Computed values

NbWMn4 (#164), (0001) plane strained biaxially by +1% by hybrid DFT (HSE06) -> energy relative to the unstrained structure 3.713 meV/atom, half-trace of the in-plane stress tensor (compression negative) 4.734 GPa
ordered PuSe0.25S0.75 (#221), (001) plane strained biaxially by +0.8% by SevenNet-l3i5 (machine-learned potential) -> energy relative to the unstrained structure 1.505 meV/atom, half-trace of the in-plane stress tensor (compression negative) 1.305 GPa
C6H10S2 (#14), (001) plane strained biaxially by -1.5% by PET-OMAD-S+D3(BJ) (machine-learned potential) -> energy relative to the unstrained structure 0.250 meV/atom, half-trace of the in-plane stress tensor (compression negative) -0.280 GPa
Al8PAs3Sb4 (C2), -1.5% uniaxial strain along [010] by MACE-MPA-0 (machine-learned potential) -> energy relative to the unstrained structure 0.946 meV/atom, applied uniaxial stress (σ > 0 for tension) -0.766 GPa
Zr5TaGe4 (P4/m), +2% biaxial strain in the (001) plane, other dimensions held by DFT (r2SCAN) -> energy relative to the unstrained structure 15.77 meV/atom, half-trace of the in-plane stress tensor (compression negative) 6.427 GPa
ordered Cd0.6Zn0.4Te (#8), (100) plane strained biaxially by +0.8% by DFT-PBEsol -> energy relative to the unstrained structure 0.800 meV/atom, half-trace of the in-plane stress tensor (compression negative) 0.574 GPa
rutile plumbic oxide, +1% (110) biaxial strain, out-of-plane dimension fixed by MACE-MPA-0 (machine-learned potential) -> energy relative to the unstrained structure 2.699 meV/atom, half-trace of the in-plane stress tensor (compression negative) 2.828 GPa
ordered Cd0.4Hg0.4Zn0.2Se (#119), ε_[001] = +1%, uniaxial by Stillinger-Weber (force field) -> energy relative to the unstrained structure 0.449 meV/atom, applied uniaxial stress (σ > 0 for tension) 0.539 GPa
W2TiMoS8 (#156), (0001) plane strained biaxially by +0.8% by r²SCAN+rVV10 -> energy relative to the unstrained structure 1.894 meV/atom, half-trace of the in-plane stress tensor (compression negative) 2.208 GPa
Ti4Ru6Bi2SbAs (Cm), -1% biaxial strain in the (001) plane by DFT-PBEsol -> energy relative to the unstrained structure 3.414 meV/atom, half-trace of the in-plane stress tensor (compression negative) -3.104 GPa
Hf3GeO (#63), ε_[100] = -2.4%, uniaxial by DFT (r2SCAN) -> energy relative to the unstrained structure 5.263 meV/atom, applied uniaxial stress (σ > 0 for tension) -4.248 GPa
W2MoCo2Ni7 (#12), (010) plane strained biaxially by -3% by CHGNet 0.3.0 (machine-learned potential) -> energy relative to the unstrained structure 19.98 meV/atom, half-trace of the in-plane stress tensor (compression negative) -9.386 GPa
Mo2S2SeTe, sheet, +1.6% biaxial strain in its plane by Stillinger-Weber (force field) -> energy relative to the unstrained structure 5.660 meV/atom, average in-plane stress (tensile positive) 1.755 N/m
In3Ga4Sb4As3 (#160), +3.6% (0001) biaxial strain, out-of-plane dimension fixed by SG4 -> energy relative to the unstrained structure 25.21 meV/atom, half-trace of the in-plane stress tensor (compression negative) 3.710 GPa
coesite (silicon(IV) oxide) (#15), ε_[001] = -1.6%, uniaxial by BKS (force field) -> energy relative to the unstrained structure 1.072 meV/atom, applied uniaxial stress (σ > 0 for tension) -1.851 GPa
copper selenophosphate (#31), +3% uniaxial deformation along [100], cell otherwise fixed by DFT (r2SCAN) -> energy relative to the unstrained structure 5.480 meV/atom, applied uniaxial stress (σ > 0 for tension) 2.988 GPa
NiAuIn (#74), +1.6% uniaxial deformation along [010], cell otherwise fixed by SevenNet-0 (machine-learned potential) (remark: doubtful: it relaxed to a cell whose proportions differ from the given one's by over 8%) -> energy relative to the unstrained structure 1.534 meV/atom, applied uniaxial stress (σ > 0 for tension) 1.636 GPa
Ruddlesden-Popper dibarium stannate (#139), ε_[110] = -1%, uniaxial by rigid-ion Morse (force field) -> energy relative to the unstrained structure 0.910 meV/atom, applied uniaxial stress (σ > 0 for tension) -1.807 GPa
CoFe3Ni4 (#123), +3% shear, axes [100] and [001] by EAM (force field) -> energy relative to the unstrained structure 3.345 meV/atom, shearing stress 3.188 GPa
2H-CuAlO2 (P63/mmc), +2.4% uniaxial strain along [11-20] by DFT-PBEsol -> energy relative to the unstrained structure 4.157 meV/atom, applied uniaxial stress (σ > 0 for tension) 5.977 GPa
FrAgSnCl2F4 (#5), (001) plane strained biaxially by -0.8% by DFT (r2SCAN) -> energy relative to the unstrained structure 0.325 meV/atom, half-trace of the in-plane stress tensor (compression negative) -0.262 GPa
Ta3W2Mo (#65), (100) plane strained biaxially by -0.5% by EAM (force field) -> energy relative to the unstrained structure 1.070 meV/atom, half-trace of the in-plane stress tensor (compression negative) -2.051 GPa
quaternary Heusler MnFeCoGa, (001) plane strained biaxially by +1.5% by MACE-MPA-0 (machine-learned potential) -> energy relative to the unstrained structure 2.757 meV/atom, half-trace of the in-plane stress tensor (compression negative) 2.498 GPa
CoAgCu3 (#160), (0001) plane strained biaxially by -1% by MACE-MPA-0 (machine-learned potential) -> energy relative to the unstrained structure 2.297 meV/atom, half-trace of the in-plane stress tensor (compression negative) -2.869 GPa